- amorphous SiO2 with 4.1 OH per nm², tricarbonyl(trimethylenemethane)ruthenium adsorbed on a full inhibitor layer of butyltrihydroxysilane (bound by Si(nBu)(OH)3 + H* → SiC4H11O2* + H2O; 2.8 per nm²), less one molecule per cell,, 1.45 nm² cell, gas at 10 Pa: transition-state theory on optB88-vdW//r²SCAN+rVV10 (remark: not checked against measurements; one patch of a glass that a learned potential made; the slab has a lower form; with estimated vibrations) log10 of the equilibrium fractional coverage by the intact molecule, ignoring reactions (250 °C) -5.7
- indium gallium zinc oxide (InGaZnO₄) (#10), Vac_In–Li_Zn complex, ordered cation arrangement, at the In site with 6 O nearest neighbours, mean distance 2.19 Å, net magnetization 3 μB in charge state +1 and 2 μB in charge state 0: HISS (remark: the same atoms are lower as another defect; such values missed their lab check) emission width at 0 K (electron capture at charge +1) 0.56 eV
- gaseous OsMe4⁻, doublet, anion of: tetramethylosmium: r²SCAN-D4//ωB97X-D3(BJ) electronic energy of the quartet relative to the doublet 0.38 eV
- Ti substituting for Si at the (110) twin boundary in MnP-type NiSi, one solute atom per 0.68 nm²: RPBE (remark: not checked against measurements; the fracture surfaces are metastable) Rice-Wang change in the work of separation per solute atom (negative if embrittling) (solute left where the cleavage finds it) 0.54 eV
- Cl-covered NiAl(110) (1.1 Cl/nm² on the terrace), etch step *NiCl + *Cl → NiCl2(g) (the Ni is an adatom, and takes Cl from the terrace), surface area of 0.92 nm² per cell: rev-vdW-DF2//r²SCAN+rVV10 (remark: not checked against measurements; a structure isn't fully relaxed) reaction energy (to the adsorbed products, before desorption) -0.06 eV
- Mg/Ti co-substituted wurtzite AlN with cation-site fractions of 8.33% Mg and 8.33% Ti, (0001) film, -3% biaxial strain, one Al₄₀Mg₄Ti₄N₄₈ SQS: r²SCAN+rVV10 effective coordination number of Al 4.0, mean bond length of Al 1.864 Å, effective coordination number of Mg 4.0, mean bond length of Mg 2.006 Å, effective coordination number of Ti 4.0, mean bond length of Ti 1.900 Å
- substrate-free HfO₂ film with a thickness of 6 cation layers, cut parallel to the (001) plane of the polar Pca21 crystal, polar direction c, strained +1.5% along both in-plane directions, no surface passivation, sides designated by the polarization of the bulk-truncated slab: LDA on r²SCAN+rVV10 geometries (remark: not checked against measurements; the film left that phase as it relaxed, and what it became depends on the search) excess energy per surface area (mean of both faces, relative to the equally strained crystal) 1.797 J/m², energy relative to the bulk monoclinic (P21/c) phase without strain 596.8 meV per cation, vacuum level at the polarization's positive face minus that at its negative face 0.00 eV
- the reaction MoCp(CO)2(NO)* → MoCp(CO)(NO)* + CO* on Mo(321): RPBE//rev-vdW-DF2 (remark: the barrier may be too low, as DFT didn't follow the whole path; it probably has a faster way to split) activation barrier from the adsorbed reactant 0.47 eV, energy of the transition state relative to the gas-phase reactant -2.80 eV
- HCHO on Ru(0001)-(1×1)-H with H in fcc hollow sites, coverage 0.99 per nm², reacted: CH3O (with H from the surface, on Ru): r²SCAN+rVV10 (remark: not checked against measurements; other products may be lower) reactive adsorption energy from the gas (negative if exothermic) -1.29 eV
- SiH(NMe2)3 adsorbed on bare Pt(111), coverage 0.94 per nm², intact: vdW-DF2 (remark: the same calculation in r2SCAN+rVV10 missed its lab check; at best metastable, as a reacted form is lower in r2SCAN+rVV10) adsorption energy (negative if bound) -1.32 eV
- Sc solute at the Σ5(210)[001] STGB in fcc Ir, Ir substitutional site, 1.9 Å off the boundary plane, 1 solute/0.83 nm²: r²SCAN (remark: this method missed its lab check) segregation energy from a substitutional site in bulk Ir (negative if bound) -0.51 eV
- clean W(110), full inhibitor layer of (dimethylamino)trimethylsilane (bound by SiMe3(NMe2) → SiC5H14N* + ½ H2), inhibitor coverage 2.0 nm⁻² (molecules), 1.48 nm² cell: r²SCAN+rVV10 mean length of the Si-W bonds to the surface 3.18 Å, mean length of the C-W bonds to the surface 2.36 Å, mean length of the N-W bonds to the surface 2.40 Å, mean Bader charge of a molecule's largest adsorbed fragment -0.68 e, change in the cell's dipole moment from the uninhibited surface (positive if its positive end points outward) 1.73 e Å